LDA run on trigonal HfSSe (P-3m1), neutral point defect Va_Se, 24-atom simulation cell (remark: doubtful: the moment doesn't fit the electron count, so bands are partly filled on this k-mesh) finished: net spin moment of the cell = 1.452 μB, largest spin moment on one atom = 0.173 μB
GGA-PBEsol run on tetragonal GeSi2N4 (I-42d), point defect B_Ge, 1 out of 4 finished: net spin moment of the cell = 0.999 μB, largest spin moment on one atom = 0.034 μB
PBE+D3(BJ) run on hexagonal Ga2SeS (P-6m2), point defect Zn_Ga (next to 1 Ga and 3 Se), 1 out of 16 (remark: doubtful: the moment doesn't fit the electron count, so bands are partly filled on this k-mesh) finished: net spin moment of the cell = 0.562 μB, largest spin moment on one atom = 0.047 μB
LDA run on trigonal Sc2Ge2Te5 (P-3m1), neutral point defect Sc_Ge, 36-atom simulation cell (remark: doubtful) finished: net spin moment of the cell = 0.000 μB, largest spin moment on one atom = 0.000 μB
GGA-PBEsol run on orthorhombic magnesium ditantalate (Pmn2_1), neutral point defect Va_Ta, 36-atom simulation cell finished: net spin moment of the cell = 5 μB, largest spin moment on one atom = 0.850 μB
r²SCAN run on trigonal Sc3AlIn2N6 (P31m), neutral point defect Va_Sc, 36-atom simulation cell finished: net spin moment of the cell = 3 μB, largest spin moment on one atom = 0.573 μB
GGA-PBEsol run on tetragonal magnesium chromite (I4_1/amd), point defect Ag_Mg, 1 out of 4 (remark: doubtful) finished: net spin moment of the cell = 0.000 μB, largest spin moment on one atom = 2.218 μB
r²SCAN+rVV10 run on orthorhombic WMoSe4 (Pmma), neutral point defect Mo_Se (next to 2 Mo and 1 W), 24-atom simulation cell finished: net spin moment of the cell = 2 μB, largest spin moment on one atom = 1.702 μB
vdW-DF-cx run on W3MoS8 (Imm2), neutral W vacancy (site 1 of 2), 24-atom cell (remark: doubtful: the moment doesn't fit the electron count, so bands are partly filled on this k-mesh) finished: net spin moment of the cell = 1.719 μB, largest spin moment on one atom = 0.294 μB
vdW-DF-cx run on hexagonal NbWS4 (P-6m2), vanadium on the Nb site, 1 out of 4 (remark: doubtful) finished: net spin moment of the cell = 0.003 μB
PBE+U run on hexagonal Mg2Pd3O8 (P6_3mc), point defect Ir_Pd, 1 out of 6 (remark: doubtful) finished: net spin moment of the cell = 1 μB, largest spin moment on one atom = 0.525 μB
LDA run on spinel cadmium gallium oxide, neutral point defect Va_Cd, 28-atom simulation cell finished: net spin moment of the cell = 2 μB, largest spin moment on one atom = 0.503 μB
GGA-PBEsol run on GaAlN2 (Cm), neutral N vacancy (site 3 of 6), 24-atom cell (remark: doubtful) finished: net spin moment of the cell = 0.290 μB, largest spin moment on one atom = 0.053 μB
GGA-PBEsol run on EuIn2As2 (P63/mmc), neutral As interstitial, 30-atom cell finished: net spin moment of the cell = 40.74 μB, largest spin moment on one atom = 6.689 μB
GGA-PBEsol run on BN, Ge substituting for B in a sheet, 1 in 16 finished: net spin moment of the cell = 1 μB, largest spin moment on one atom = 0.298 μB
r²SCAN+D4 run on monoclinic Na4Mg4Sb3P (Cm), neutral point defect Va_Na (site 4 of 4), 48-atom simulation cell (remark: doubtful) finished: net spin moment of the cell = 0.500 μB, largest spin moment on one atom = 0.024 μB
r²SCAN run on orthorhombic NaLaZr2O6 (Imm2), neutral point defect Na_La, 40-atom simulation cell finished: net spin moment of the cell = 2 μB, largest spin moment on one atom = 0.422 μB
HSEsol run on tetragonal indium(II) telluride (I4/mcm), point defect Pb_In (4-fold site), 1 out of 16 (remark: doubtful) finished: net spin moment of the cell = 1 μB
r²SCAN run on chalcopyrite copper aluminium disulphide, neutral point defect Cu_Al, 32-atom simulation cell (remark: doubtful: the moment doesn't fit the electron count, so bands are partly filled on this k-mesh) finished: net spin moment of the cell = 0.585 μB, largest spin moment on one atom = 0.068 μB
GGA-PBE run on orthorhombic dipotassium telluride (Immm), point defect Sb_Te, (110)-oriented, in-plane biaxial strain of +1%, 1 of 8 sites doped finished: net spin moment of the cell = 1 μB, largest spin moment on one atom = 0.253 μB
GGA-PBEsol run on rhombohedral caesium manganese chloride (R3m), neutral point defect Va_Cl (site 1 of 3), 30-atom simulation cell finished: net spin moment of the cell = 9 μB, largest spin moment on one atom = 4.329 μB
GGA-PBE run on MgZn2S3 (Cm), neutral Zn vacancy (site 1 of 4), 36-atom cell finished: net spin moment of the cell = 1.999 μB, largest spin moment on one atom = 0.290 μB
MS2 run on monoclinic Al6PAs5 (Pm), neutral point defect As_Al (site 5 of 6), 24-atom simulation cell finished: net spin moment of the cell = 0.000 μB, largest spin moment on one atom = 0.000 μB
r²SCAN+D3(BJ) run on monoclinic Ga2AlInO6 (Cm), point defect Zn_Ga (4-fold site), 1 out of 6 finished: net spin moment of the cell = 1 μB, largest spin moment on one atom = 0.241 μB
GGA-PBEsol run on B2 HfCo (Pm-3m), point defect Sc_Hf, 1 out of 16 (remark: not the ground state; doubtful) finished: net spin moment of the cell = 6.44 μB, largest spin moment on one atom = 0.483 μB
r²SCAN run on LiH2N (C2), neutral Li vacancy (4-fold site), 32-atom cell finished: net spin moment of the cell = 1 μB, largest spin moment on one atom = 0.177 μB
r²SCAN run on monoclinic titanium orthosilicate (C2/m), neutral point defect Va_Ti, 36-atom simulation cell finished: net spin moment of the cell = 2 μB, largest spin moment on one atom = 0.859 μB
GGA-PBE run on alpha-quartz beryllium difluoride (P3_121), point defect Li_Be, 16.7% Li doping finished: net spin moment of the cell = 1 μB, largest spin moment on one atom = 0.208 μB
GGA-PBE run on trigonal Ga2AlP3 (P3m1), neutral point defect Va_Al (site 1 of 2), 36-atom simulation cell (remark: doubtful) finished: net spin moment of the cell = 0.120 μB, largest spin moment on one atom = 0.017 μB
PBE+D3(BJ) run on Ga4Se3S (P3m1), neutral Ga vacancy (site 1 of 4), 32-atom cell (remark: doubtful) finished: net spin moment of the cell = 0.329 μB, largest spin moment on one atom = 0.028 μB
HSE run on trigonal GaAl5Sb6 (P3m1), neutral point defect Sb_i, 36-atom simulation cell (remark: doubtful) finished: net spin moment of the cell = 0.000 μB, largest spin moment on one atom = 0.000 μB
GGA-PBE run on tetragonal BST 50/50 (P4mm), neutral point defect Va_Ti (6-fold site), 30-atom simulation cell (remark: doubtful: the moment doesn't fit the electron count, so bands are partly filled on this k-mesh) finished: net spin moment of the cell = 3.875 μB, largest spin moment on one atom = 0.446 μB